Calculated properties

bare Cu(111), reaction AcOH → C2H3O2* + H* (by C-H scission; AcOH = acetic acid), 0.88 nm² cell by r²SCAN+rVV10 → dTS(C–H) of the bond cleaved in the reaction 1.74 Å, lower bound on ν_imag of the transition state 887 cm⁻¹
Ru (0001), bare, reaction Ru(tmm)(CO)3 → Ru(tmm)(CO)2* + CO* (Ru(tmm)(CO)3 = tricarbonyl(trimethylenemethane)ruthenium) at a full inhibitor layer of acetic acid (bound by AcOH → C2H3O2* + ½ H2; 7.6 per nm²), 1.57 nm² supercell, gas pressure 10 Pa by transition-state theory on rev-vdW-DF2//r²SCAN+rVV10 (remark: not checked against measurements; a surface atom is drawn up, over an unknown barrier; from a constrained structure, not a true saddle; its electronic state is in doubt; other bonds change too; the final products' energy is unknown; with estimated vibrations) → log10 of net reaction events per site per second at 150 °C, disregarding competing reactions -72.9, log10 of net reaction events per site per second at 250 °C, disregarding competing reactions -59.2, log10 of net reaction events per site per second at 350 °C, disregarding competing reactions -49.8
cubic Al3 Sc1 [Pm-3m, No. 221], single Al self-diffusion hop by the vacancy mechanism, d = 2.89 Å, Δ(x, y, z) = (0.5, 0.5, 0) in fractional coordinates by PBEsol + a wind-force scattering model (remark: the same calculation in r2SCAN missed its lab check; its sign is often wrong in transition metals) → wind effective charge–resistivity product K for current along the hop direction (negative if the atom is pushed with the electrons) -89 micro-ohm cm
bare Mo(110), C atom (bonded to 3 H and Pt, and to 2 Mo of the surface) of intact adsorbed Pt(MeCp)Me3, coverage 0.89 per nm² by RPBE ΔSCF on r²SCAN+rVV10 geometries (remark: its lab check passed, but had no case like this; partly dissociated, with a bond stretched by over 18%) → C 1s core-level binding energy relative to EF (calibrated against one experimental peak) 283.98 eV
unsupported (100) nanosheet comprising 6 cationic layers of orthorhombic Pca21-Hf0.5Zr0.5O2, spontaneous polarization along c, Hf/Zr/Hf/Zr plane sequence, top and bottom surfaces each with 1 H2O added per 26 Å² by PBEsol on r²SCAN+rVV10 geometries (remark: the same calculation in r2SCAN+rVV10 missed its lab check) → E_surf (mean of both faces, relative to the crystal and free H2O at 0 K) 0.35 J/m², E_ads per H2O on the clean slab (negative if exothermic) -1.901 eV
Ga-Zn-O in the amorphous phase (Ga:Zn at. ratio 5:1), O vacancy (charge +1; the missing O was bonded to 3 Ga; nearest metals Ga at 1.8 Å, Ga at 1.9 Å, Ga at 2.9 Å, Zn at 3.7 Å and Ga at 3.7 Å) by DFT-HSE06 (remark: not checked against measurements; a learned potential made the glass) → energy of charge state q minus the mean energy of states q−1 and q+1 (q is never stable when positive) 0.26 eV
Nb [Im-3m], dissolved Co by DFT-r2SCAN (remark: this method missed its lab check) → activation energy for interstitial diffusion at equilibrium, referenced to the most stable site 2.07 eV
F in place of one Ni atom 4.0 Å below the Ni/Si-terminated NiSi(111) surface, axes b < a < c, F relaxes off the site by r²SCAN+rVV10 on rescaled rev-vdW-DF2 geometries (remark: the same calculation in rev-vdW-DF2 missed its lab check on pure metals) → substitution energy with F referenced to HF(g) − ½ H2(g) and Ni to ferromagnetic bulk Ni 3.26 eV
alpha-NaHg, crystal structure from r2SCAN, cell edges c, a, b in order of increasing length by HSE06 + Boltzmann transport with a constant mean free path (remark: the same calculation in r2SCAN missed its lab check; so anisotropic that a polycrystal's value can lie far from the mean) → ordinary low-field Hall coefficient RH for B ∥ a at 295 K (negative for electrons) -4.62 ×10⁻¹⁰ m³/C, ordinary Hall effect (OHE) coefficient in a weak b-axis magnetic field at 295 K (negative for electrons) -3.29 ×10⁻¹⁰ m³/C, normal Hall coefficient at 295 K in a weak magnetic field parallel to c (negative for n-type conduction) -4.90 ×10⁻¹⁰ m³/C, directionally averaged low-field Hall coefficient R0 at T = 295 K -4.27 ×10⁻¹⁰ m³/C
coincidence interface of C54 TiSi2(001) with Ta-terminated WC-type TaN(0001), surface meshes matched 7:19, azimuthal rotation 4.2°, epitaxial strains in TaN of -1.2% and -1.8%, Miller indices for a < b < c by RPBE (remark: not checked against measurements; an idealized interface; its electronic or magnetic state is unsure) → cleavage work within the TiSi2 film or substrate, leaving its interfacial layer attached 2.50 J/m²
reaction Ti(CH3CH(CH3)O)3(NH)* + H* → Ti(CH3CH(CH3)O)2(NH)* + CH3CH(CH3)OH* on N/Ti-terminated TiN(100) by optB88-vdW//rev-vdW-DF2 (remark: the same calculation in rev-vdW-DF2 missed its lab check; the saddle is only one stage's, and another may be higher; DFT didn't follow the whole path) → activation barrier from reactants adsorbed at infinite separation 1.42 eV
reaction 3 RhCl(PF3)2(g) + 11/2 SiH3CH3(g) → Rh3Si4(s) + 6 PF3(g) + 3/2 SiCl2(g) + 33/4 H2(g) + 11/2 CH3(g) by r²SCAN+rVV10//rev-vdW-DF2 (remark: this method missed its lab check, putting depositions too far uphill) → E_elec(products) − E_elec(reactants) 6.79 eV, reaction free energy at 200 °C with each gas at 1 bar -2.36 eV, reaction free energy at 300 °C with each gas at 1 bar -4.00 eV, reaction free energy at 400 °C with each gas at 1 bar -5.63 eV